Computed values

Ge(100) 2×1 with both atoms of every dimer bearing one F, etch step (*Ge)2(*GeF)GeF + Cl(g) → (*Ge)2GeClF + *GeF• (Cl• breaking the Ge-Ge dimer bond), 1.28 nm² cell
functional: r²SCAN+rVV10
length of the newly formed Ge-Cl bond in the product: 2.16 Å